Cd2SePo (space group I-42d, tetragonal)
functional: HSE06
theoretical band-gap energy: 0.61 eV

ZnPtRhTi(100) slab (space group I-4m2, tetragonal), t_film = 8.0 Å
functional: HISS
theoretical band-gap energy: 0.00 eV

ScAsO3 (space group R3m, rhombohedral)
functional: MS2
theoretical band-gap energy: 4.55 eV

Pd2SrSi2, (100) film, thickness ≈ 8 Å
functional: LDA
theoretical band-gap energy: 0.00 eV

Au2Sr2PAs(11-20) slab (space group P-6m2, hexagonal), t_film = 8.8 Å
functional: HSE06
theoretical band-gap energy: 1.02 eV

Nb5Te4(101) slab (space group I4/m, tetragonal), t_film = 6.8 Å
functional: r2SCAN
theoretical band-gap energy: 0.00 eV

strontium gallium sulfide (space group I422, tetragonal)
functional: r2SCAN+D3(BJ)
theoretical band-gap energy: 3.15 eV
experiment: SrGa2S4 (orthorhombic, Fddd): band gap = 4.4 eV

InLaSe2 (space group Pmc2_1, orthorhombic)
functional: r2SCAN0
theoretical band-gap energy: 1.17 eV

CuTaTi (space group P4/nmm, tetragonal)
functional: WC
theoretical band-gap energy: 0.00 eV

NiIrBaAs2(100) slab (space group I-4m2, tetragonal), t_film = 4.0 Å
functional: PBEsol+DMFT
theoretical band-gap energy: 0.00 eV

AuPdV(110) slab (space group I4mm, tetragonal), t_film = 5.8 Å
functional: HSE06
theoretical band-gap energy: 0.00 eV

σ-nickel diphosphate(010) slab, t_film = 9.8 Å
functional: r2SCAN+rVV10
remark: not the ground state
theoretical band-gap energy: 2.02 eV

Mo4W2Nb (space group I4mm, tetragonal)
functional: r2SCAN
theoretical band-gap energy: 0.00 eV

GaAl3InBP6 (space group Cm, monoclinic)
functional: HSEsol
theoretical band-gap energy: 1.44 eV

SnBi2FeO6(010) slab (space group P2_1/c, monoclinic), t_film = 9.0 Å
functional: PBEsol+U
theoretical band-gap energy: 1.41 eV

PdVS2(11-20) slab (space group P-6m2, hexagonal), t_film = 6.1 Å
functional: HSE06
theoretical band-gap energy: 0.00 eV